Simulation summary

At the r²SCAN level, orthorhombic SmBi2 in No. 63 shows a volume of 30.5 Å³/atom. At the r²SCAN level, FeSi2 in C2/m shows a formation energy of -0.15 eV/atom. Experiment gives FeSi2 (β-lebeauite, Cmce) a formation enthalpy of -19.4 kcal/mol (298 K).